trigonal ZnSiN2 in P3m1, -2% biaxial strain parallel to (0001)
functional: mBJ
calculated smallest direct gap: 1.532 eV